DFT results

At the r²SCAN0 level, a neutral missing Sn atom (site 3 of 6) in Sn$_{6}$GeSi$_{5}$ (P3m1, trigonal) (36-atom cell) shows a calculated ε(lowest unoccupied) − ε(highest occupied) of 0.000 eV and a maximum site-projected spin moment of 0.169 μB.
At the TM level, a neutral missing Te atom (site 3 of 7) in Bi$_{2}$Sb$_{4}$S$_{2}$Te$_{7}$ (P3m1, trigonal) (45-atom cell) shows a calculated ε(lowest unoccupied) − ε(highest occupied) of 0.066 eV.
At the B3PW91 level, substitutional Cr on the Co site in CoPtF$_{6}$ (R$\bar{3}$, rhombohedral) (1 in 4) shows a calculated ε(lowest unoccupied) − ε(highest occupied) of 0.000 eV, a net spin magnetisation per cell of 11 μB and a maximum site-projected spin moment of 2.756 μB.
At the HSE06 level, substitutional In on the Zn site in stannite copper zinc silicon selenide (1 in 4) shows a calculated ε(lowest unoccupied) − ε(highest occupied) of 0.000 eV.
According to rVV10, substitutional Bi on the Se site (site 3 of 3) in In$_{4}$Se$_{3}$S (P6$_{3}$mc, hexagonal) (1 in 18) has a calculated ε(lowest unoccupied) − ε(highest occupied) of 0.000 eV.
According to HSE06, a neutral missing Sr atom in BaSrBiAt (R3m, rhombohedral) (28-atom cell) (remark: doubtful) has a calculated ε(lowest unoccupied) − ε(highest occupied) of 0.658 eV.
According to HSE06+D3(BJ), substitutional O on the F site (site 3 of 3) in VB$_{2}$F$_{8}$ (C2/m, monoclinic) (12.5% O) has a calculated ε(lowest unoccupied) − ε(highest occupied) of 3.799 eV, a net spin magnetisation per cell of 2 μB and a maximum site-projected spin moment of 1.924 μB.
According to WC, substitutional vanadium on the Nb site in Ta$_{5}$Nb$_{2}$N$_{7}$ (P$\bar{6}$m2, hexagonal) (25% V) has a calculated ε(lowest unoccupied) − ε(highest occupied) of 0.000 eV.
According to M06-SX, Cl substituting for S (site 5 of 6) in W2MoS6 (P1) (1 in 24) has a calculated ε(lowest unoccupied) − ε(highest occupied) of 1.099 eV, a net spin magnetisation per cell of 1 μB and a maximum site-projected spin moment of 0.561 μB.
According to PBEsol, Ba2Ti13O22 (Cmce) has a calculated ε(lowest unoccupied) − ε(highest occupied) of 0.000 eV.
According to r2SCAN, Ir substituting for W in wolframite-type MgWO4 (P2/c) (1 in 8) has a calculated ε(lowest unoccupied) − ε(highest occupied) of 1.116 eV.
At the DD-RSH-CAM level, substitutional Mo on the Ta site in Mg$_{2}$TaN$_{3}$ (C2/m, monoclinic) (1 in 6) shows a calculated ε(lowest unoccupied) − ε(highest occupied) of 1.366 eV and a net spin magnetisation per cell of 1 μB.